Calculated properties

r²SCAN predicts that the neutral oxygen interstitial (O_{i}) in monoclinic AgMgKS2 (space group P2/c, No. 13) (40-atom host supercell, chemical potentials taken from the elemental phases) has an energy of formation of -1.0 eV. HSE06 gives a neutral aluminum monovacancy (V_{Al}) in cubic Al2Ti6O (space group Fm-3m, No. 225) (supercell of 36 atoms) (remark: doubtful) a total spin moment per cell of 0.250 Bohr magnetons and a largest single-site spin moment (m_max) of 0.020 Bohr magnetons. PET-OMAD-S (machine-learned potential) gives monoclinic PbPd3Mg2 (space group C2/m, No. 12) a volume per atom of 17 Å^3/atom. PBEsol gives the orthorhombic Al2CuPd2Y3Mg (0 1 0) surface (space group Amm2, No. 38) (film thickness 18.5 Å) a surface energy σ of 1.6 J m⁻². r²SCAN+D3(BJ)-ATM predicts that a neutral Se-on-In antisite (next to 3 In and 3 Se) in In3Se2 (space group R-3m) (35-atom cell) has an electronic DOS in a window of about ±0.4 eV centered on the Fermi energy of 0.319 states/eV per atom. PBEsol predicts that triclinic NbMnCdZnO6 (space group P1, No. 1) has a volume per atom of 11 Å^3/atom. vdW-DF-C09 gives the trigonal NiCa2C2 (0 1 0) surface (space group P-3m1, No. 164) (film thickness 8.9 Å) (remark: doubtful: it includes the strain energy of another functional's geometry) a surface energy σ of 1.1 J m⁻². SevenNet-0 (machine-learned potential) gives a neutral fluorine interstitial (F_{i}) in trigonal GaCaLiF6 (space group P312, No. 149) (27-atom host supercell, chemical potentials taken from the elemental phases) an energy of formation of 0.5 eV. r²SCAN gives a neutral Ca vacancy in KCaBr3 (space group R-3) (30-atom cell) an average outward displacement of the defect's nearest neighbors of 0.072 Å and a displacement d_max of the most displaced host atom of 0.360 Å. r²SCAN predicts that a neutral zinc interstitial (Zn_{i}) in monoclinic In2ZnPdPt2Hf3 (space group Cm, No. 8) (27-atom host supercell, chemical potentials taken from the elemental phases) has an energy of formation of 2.4 eV. PET-OMAD-S (machine-learned potential) gives hexagonal ScSH (space group P-6m2, No. 187) a volume per atom of 12 Å^3/atom. PBEsol predicts that the (010) surface of Ag7Cu3 (space group Amm2) (7.9 Å film) has a work function Φ of 4.4 eV. r²SCAN+D4 predicts that a neutral Ag vacancy in Cs2AgAs (space group Cmcm) (32-atom cell, from the pure elements) has an energy of formation of 1.3 eV. rev-vdW-DF2 predicts that the tetragonal Rh3Si (1 0 1) surface (space group I4/mcm, No. 140) (film thickness 6.5 Å) has a work function Φ of 5.2 eV. HSE06 gives a neutral germanium interstitial (Ge_{i}) in orthorhombic GeSi2 (space group Pmna, No. 53) (supercell of 24 atoms) a theoretical HOMO-LUMO gap of 0.000 eV. HISS gives the tetragonal Zr4NS (1 0 0) surface (space group I4_1md, No. 109) (film thickness 7.9 Å) an electronic DOS in a window of about ±0.2 eV centered on the Fermi energy of 0.543 states/eV per atom.